DFT results

* cubic ordered Mg0.75Zn0.25O (space group Pm-3m): revPBE (remark: doubtful: it includes the strain energy of another functional's geometry) E − E(Cmmm) -1.71 meV/atom
* rhombohedral ordered NiS0.5Te0.5 (space group R3m): DFT (PBEsol) near-Fermi-level density of states (DOS, window half-width ≈ 0.2 eV) 0.586 states/eV per atom, mean Fermi velocity ⟨v_F⟩ 5.103 10⁵ m/s
* Cl1 I1 Ni1, two-dimensional (2D) nanosheet: LDA+U largest single-site spin moment (m_max) 1.483 Bohr magnetons
* tetragonal In3 Pd1 (space group I4/mmm): optB88-vdW near-Fermi-level density of states (DOS, window half-width ≈ 0.2 eV) 0.395 states/eV per atom, mean Fermi velocity ⟨v_F⟩ 10.07 10⁵ m/s
* NiAs-type chromium(II) telluride (space group P63/mmc), strained +2.25% in shear between [11-20] and [0001]: PET-OMat-S (machine-learned potential) elastic strain energy 0.942 meV/atom, stress in shear 0.589 GPa
* orthorhombic Ir2 Nb1 O8 Ru1 (space group Cmm2), +1.6% uniaxial deformation along [001]: DFT (r2SCAN) near-Fermi-level density of states (DOS, window half-width ≈ 0.4 eV) 0.309 states/eV per atom, electron spin polarization in an energy window around E_F 3.37 %, largest single-site spin moment (m_max) 0.785 Bohr magnetons
* stannite Cu2HgSiTe4, -0.75% uniaxial deformation along [110]: DFT (r2SCAN) elastic strain energy 0.341 meV/atom, stress along the uniaxial loading direction (positive for tension) -0.502 GPa
* hexagonal Hf1 Mo1 N2 (space group P-6m2): DFT (PBE) near-Fermi-level density of states (DOS, window half-width ≈ 0.2 eV) 0.275 states/eV per atom, mean Fermi velocity ⟨v_F⟩ 2.461 10⁵ m/s
* rhombohedral calcium nitride fluoride (Ca2NF) (space group R-3m): DFT (PBE) formation energy from the elements -2.05 eV/atom
* trigonal ordered In0.25Ga0.75Se (space group P3m1): DFT (LDA) formation energy from the elements -0.53 eV/atom
* rhombohedral Pb1 S2 Zn1 (space group R-3m): DFT (PBEsol) volume per atom 20.4 Å³/atom
* ordered Sn0.5Ge0.5S0.5Se1.5, two-dimensional (2D) nanosheet: hybrid DFT (HSE06) computed smallest valence-to-conduction band gap at the same k-point 1.107 eV
* trigonal Cd5 Pb1 Se6 (space group P3m1), (0001) biaxial strain, ε = -1.2%: DFT (PBE) volume per atom 31.0 Å³/atom
* orthorhombic I2 S1 Sb2 Se1 (space group Pmn21): PBE+D3(BJ) formation energy from the elements -0.51 eV/atom
* cubic ordered Sr0.5Ca0.5HfO3 (space group Fm-3m): LDA+U conduction-band effective mass 0.49 mₑ
* hcp titanium, (0001) biaxial strain, ε = -0.8%: DFT (PBE) near-Fermi-level density of states (DOS, window half-width ≈ 0.2 eV) 1.088 states/eV per atom, mean Fermi velocity ⟨v_F⟩ 2.707 10⁵ m/s, elastic strain energy 1.428 meV/atom, avg. in-plane stress (+ = tension) -1.644 GPa